Within DFT-r2SCAN, tetragonal Cu$_2$Mg$_6$Sr (space group P4/mmm, tetragonal) is found to have a Fermi-level DOS projected onto Sr 4d orbitals (per eV per Sr atom) of 0.79 and a Fermi-level DOS projected onto Cu 3d orbitals (per eV per Cu atom) of 0.077.